Computed values

bare InAs(110) surface, etch step COF2(g) → COF (on 1 As) + F (on 1 In) (COF2 breaking its C-F bond), 1.57 nm² cell
functional: r²SCAN+rVV10
remark: the saddle covers only a later part of the step
zero-point correction to the activation barrier from the adsorbed state: -0.03 eV
change in zero-point energy from the separated reactants to the transition state: -0.01 eV

bare α-Al2O3(0001), reaction SiH2Cl2 → SiH2Cl* + Cl* (dissociative adsorption), 1.37 nm² cell
functional: r²SCAN+rVV10
zero-point energy correction to the activation barrier from the adsorbed state: 0.00 eV
ΔE_ZPE of the TS, referenced to infinitely separated reactants: 0.02 eV
change in zero-point energy upon adsorption, before any reaction: 0.03 eV
zero-point-energy change from the separated reactants to the product: 0.04 eV

clean (111) surface of Pt, reaction ZnEt* → Zn* + Et* (further dissociation; following ZnEt2 → ZnEt* + Et*; the grafted Zn is bonded to three Pt of the surface), 1.07 nm² cell
functional: r²SCAN+rVV10
remark: its electronic state is in doubt
change in activation barrier due to zero-point energy: -0.04 eV
ΔZPE of reaction: 0.01 eV

H-Si(100) surface (2×1, 1 H on each dimer atom), etch step H2O2(g) → H2O (near the surface, with no covalent bond to it) + O (on the site's neighbour Si and the site's own Si), with the surface's Si-Si (the named bond) parted (the first reaction of H2O2 near the Si-Si back bond of (*Si)2(*SiH)Si(OH)), 1.18 nm² cell
functional: r²SCAN+rVV10
ZPE correction to the activation energy from the adsorbed state: -0.07 eV
vibrational zero-point correction to the saddle-point energy relative to the infinitely separated reactants: 0.00 eV
ΔE_ZPE of adsorption into the pre-reaction state: 0.07 eV
zero-point vibrational energy (ZPVE) contribution to the reaction energy from isolated reactants to product: 0.06 eV

α-cristobalite SiO2(101) with 4.9 F per nm², ligand transfer F* + AlH(CH3)2 → H* + AlF(CH3)2, which hands H to a top Si atom (originally bonded to 3 O and 1 F), 1.63 nm² cell
functional: r²SCAN+rVV10
zero-point correction to the activation barrier from the adsorbed state: 0.01 eV
change in zero-point energy from the separated reactants to the transition state: 0.06 eV
ZPE correction to E_ads before reaction: 0.04 eV
ZPE correction to the reaction energy (separated reactants → separated products): 0.05 eV

amorphous Si3N4 surface terminated with 4.3 NH2 and 4.3 NH per nm², etch step (*N)2(*NH)SiF + HCl(g) → (*N)2SiClF···*NH2 (HCl adding across the Si-N back bond (to *NH)), at the Si that starts bonded to F at 1.61, N at 1.70, N at 1.78 and N at 1.82 Å, 1.16 nm² cell
functional: r²SCAN+rVV10
remark: a proton is already shared or passed in the adsorbed state; one patch of a glass that a learned potential made; one site of one small amorphous model; other bonds change too; the surface is metastable, as it has a lower form
ZPE correction to the activation energy from the adsorbed state: 0.01 eV

H-terminated GaN(0001) apart from the reaction site, reaction B(C2H5)3(g) + NH2* → NH(B(C2H5)2)* + C2H6(g) (exchange with a surface group; the two bonds swap partners) at a surface Ga atom, H on three top atoms in four, a neighbouring Ga bears H, 1.05 nm² cell
functional: r²SCAN+rVV10
remark: the surface rearranged as it relaxed
ΔE_ZPE of the barrier from an intermediate: -0.19 eV
ZPE contribution to the saddle-point energy relative to the separated reactants: -0.13 eV
ZPE(adsorbed state before reaction) − ZPE(separated reactants): 0.04 eV
ZPE correction to the reaction energy, separated reactants → separated products: -0.04 eV

Ge(100)-(2×1) with one SH and one H on each dimer, all SH on the same side of the dimer row, etch step (*Ge)2(*GeH)Ge(SH) + HF(g) + HF(g) → (*Ge)2(*GeH)GeF + HF(g) + H2S(g) (HF replacing SH, with a second HF as the proton's relay), at a site where one Ge atom starts bonded to S at 2.26, Ge at 2.45, Ge at 2.46, Ge at 2.50 Å, 1.28 nm² cell
functional: r²SCAN+rVV10
zero-point correction to the activation barrier from the adsorbed state: -0.03 eV
ΔZPE of co-adsorption of both reactants, pre-reaction: 0.13 eV

otherwise clean InSb(110), reaction C2H5* + H* → C2H6(g) (recombinative desorption) at two bonded surface atoms (In-C2H5 and Sb-H), 1.80 nm² cell
functional: r²SCAN+rVV10
change in activation barrier due to zero-point energy: -0.05 eV
change in the reaction energy on including ZPE, with the products fully separated: 0.10 eV

bare AlN(10-10) surface, reaction TiCl4 → TiCl3* + Cl* (dissociative adsorption), 0.93 nm² cell
functional: r²SCAN+rVV10
remark: other bonds change too; the saddle covers only part of the step
ZPE correction to Ea (initial state of the path as reference): -0.01 eV
ZPE contribution to the saddle-point energy relative to the separated reactants: 0.01 eV

hydroxylated wurtzite ZnO(10-10), with 3.0 terminal OH, 3.0 bridging OH and 3.0 H2O per nm², reaction O-H* + Hf(NMe2)4 → O-Hf(NMe2)3* + HNMe2 (first ligand exchange), 1.34 nm² cell
functional: r²SCAN+rVV10
zero-point energy correction to the activation energy from the adsorbed state: -0.04 eV
ZPE contribution to the saddle-point energy relative to the separated reactants: -0.05 eV
ZPE(adsorbed state before reaction) − ZPE(separated reactants): 0.00 eV
ZPE correction to the reaction energy, separated reactants → separated products: 0.01 eV

otherwise H-covered diamond(001)-2×1, reaction H(g) + F* → HF(g) (abstraction by a radical) at a surface C atom, a neighbouring C bears H, 1.01 nm² cell
functional: r²SCAN+rVV10
zero-point energy correction to the activation energy from the adsorbed state: -0.01 eV
ZPE contribution to the saddle-point energy relative to the separated reactants: 0.01 eV
ZPE(adsorbed state before reaction) − ZPE(separated reactants): 0.02 eV
ZPE correction to the reaction energy, separated reactants → separated products: 0.15 eV

pristine GaAs(110) surface with −1.5% strain applied in the surface plane, reaction PH3(g) → PH2* + H* (dissociative adsorption; PH2 goes to the Ga atom and H to the As atom) at two bonded surface atoms (bare Ga and bare As), 1.31 nm² cell
functional: r²SCAN+rVV10
zero-point energy correction to the activation energy from the adsorbed state: -0.12 eV
ZPE contribution to the saddle-point energy relative to the separated reactants: -0.04 eV
ZPE(adsorbed state before reaction) − ZPE(separated reactants): 0.08 eV
zero-point correction to ΔE_rxn, from the separated reactants to the product: 0.03 eV

amorphous InGaZnO4 with 6.9 OH per nm², reaction O-H* + InMe2(dmp) → O-InMe(dmp)* + CH4 (first ligand exchange; dmp = 3-dimethylaminopropyl), 1.16 nm² cell
functional: r²SCAN+rVV10
remark: one patch of a glass that a learned potential made
zero-point energy correction to the activation barrier from the adsorbed state: -0.11 eV
ΔE_ZPE of the TS, referenced to infinitely separated reactants: -0.09 eV
ZPE correction to the reaction energy from separated reactants to separated products: -0.01 eV

otherwise clean InP(110) surface, reaction SiH3* → SiH2* + H* (decomposition of an adsorbed fragment; the group's H moves to a surface P atom that is three or more bonds from its site, and its Si atom bonds to a surface In atom that is two bonds from its site) at two bonded surface atoms (In-SiH3 and P-H), 1.47 nm² cell
functional: r²SCAN+rVV10
change in activation barrier due to zero-point energy: -0.11 eV
ΔZPE of reaction: 0.00 eV

bare tetragonal W2N(001), of the β-Mo2N type, etch step HF(g) → F (on 1 W) + H (on 1 N) (HF splitting its H-F bond, starting over W and N), 1.46 nm² cell
functional: r²SCAN+rVV10
remark: its electronic state is in doubt; the surface is metastable, as it has a lower form
zero-point correction to the activation barrier from the adsorbed state: -0.07 eV
ZPE correction to E_ads before reaction: 0.03 eV

H-terminated InN(0001) apart from the reaction site, reaction H2O(g) + CH3* → OH* + CH4(g) (exchange with a surface group; the molecule's H atom bonds to the surface group's C atom, and the rest of the molecule stays on the surface) at a surface In atom, H on three top atoms in four, a neighbouring In bears H, 1.30 nm² cell
functional: r²SCAN+rVV10
zero-point energy correction to the activation energy from the adsorbed state: -0.13 eV
ZPE contribution to the saddle-point energy relative to the separated reactants: -0.03 eV
ZPE(adsorbed state before reaction) − ZPE(separated reactants): 0.10 eV
ZPE correction to the reaction energy, separated reactants → separated products: 0.04 eV

fluorinated (-111) facet of m-HfO2 carrying 18.3 F per square nanometre, ligand transfer F* + CH3COOH → CH3COO* + HF, which hands CH3COO to a top Hf atom (originally bonded to 5 F and 3 O), 1.31 nm² cell
functional: r²SCAN+rVV10
remark: other bonds change too; the saddle may be that of another motion; the starting site has a lower form; the surface is metastable, as it has a lower form
zero-point correction to the activation barrier from the adsorbed state: -0.07 eV
change in zero-point energy from the separated reactants to the transition state: 0.00 eV